DFT results

## substitutional F on the O site in amorphous In-Zn-O (In:Zn = 1:3), at an O site with original bond lengths of 1.93, 2.02 and 2.03 Å (Zn–O) and 2.11 Å (In–O)
r2SCAN results
remark: a learned potential made the glass; not checked against measurements; one site in one model
Fermi level, counted upwards from the conduction band minimum, at which the ion takes two electrons and parts into a neutral O vacancy and a distant ion (charge +1): 0.95 eV

## fluorine substituting for oxygen in amorphous InGaZnO₄ with a low density of 4.75 g/cm³, O site originally coordinated by Zn (2.06 Å) and two In (2.07 and 2.09 Å)
HISS results
remark: a learned potential made the glass; not checked against measurements; one site in one model
Fermi level, counted upwards from the conduction band minimum, at which the ion takes two electrons and parts into a neutral O vacancy and a distant ion (charge +1): -0.58 eV